Calculated properties

breakdown of CH3C already adsorbed on rhodium (100) into CH3* and adsorbed C
functional: r2SCAN+rVV10//rev-vdW-DF2
remark: not checked against measurements
reaction energy with each species adsorbed separately: -0.01 eV

amorphous Ga-Zn-O with Ga:Zn = 1:5, Ga atom (bonded to 4 O; 2.23 Å from the defect) at interstitial H (charge -1; as a hydroxyl; nearest metals Ga at 2.2 Å, Ga at 2.5 Å, Zn at 2.6 Å, Zn at 2.6 Å and Zn at 2.9 Å)
functional: r²SCAN
remark: not checked against measurements; a learned potential made the glass; it may ionize in a larger cell; metals trap two of the electrons, and in HSE06 such forms are almost never as stable as charge +1; without the cell's charged background, about 0.2 eV higher per unit of positive charge; with the core hole its sign may differ
Ga 1s binding energy shift in the initial-state approximation, relative to the Ga mean in the pristine film: 0.29 eV
initial-state contribution to the Ga 1s binding energy shift, referenced to the same atom with no defect present: 0.25 eV